LDA on r2SCAN+rVV10 geometries run on self-standing TiO₂(001) film of 6 cationic layers derived from the bulk brookite structure, indexed in a 9.2 × 5.4 × 5.1 Å basis, double-sided H₂O adsorption, 3 per side per 50 Å² cell (remark: not checked against measurements; these methods wrongly put other TiO2 phases below rutile) finished: total energy referenced to the bulk P42/mnm rutile phase and isolated H₂O molecules (T = 0 K) = -83.3 meV per cation, total energy of the uncleaved crystal relative to that of bulk rutile (space group P42/mnm) = -31.7 meV per cation